{"compound": "Pca2₁ HfO2 with 6.25% Si on the cation sites", "system": "film constrained in plane to the (001) net of the polar phase, biaxially strained by +1%, own lowest-energy orientation, alloy modeled by one Hf30Si2O64 SQS", "method": "r²SCAN+rVV10", "mean Bader charge of Si [e]": 3.30, "mean Bader charge of Hf [e]": 2.73, "mean Bader charge of O [e]": -1.38}
{"compound": "Pca2₁ ZrO2 with 6.25% Si on the cation sites", "system": "(001)-oriented film at -2% biaxial strain, single Zr30Si2O64 special quasirandom structure", "method": "r²SCAN+rVV10", "mean Bader charge of Si [e]": 3.31, "mean Bader charge of Zr [e]": 2.69, "mean Bader charge of O [e]": -1.36}